DFT results

At the PBEsol level, a ZnSiN2(11-20) slab (space group R-3m) (7.1 Å thin film) shows a CBM depth below vacuum of 4.34 eV. At the HSE06+D3(BJ) level, a wurtzite BP(10-10) slab (5.5 Å thin film) shows a CBM depth below vacuum of 4.24 eV. According to WC, an AlScN2(11-20) slab (space group R-3m) (9.1 Å thin film) has a CBM depth below vacuum of 2.77 eV. At the HSE06@PBE level, an InAlTl2Se4(100) slab (space group I-42m) (8.0 Å thin film) shows a CBM depth below vacuum of 4.72 eV.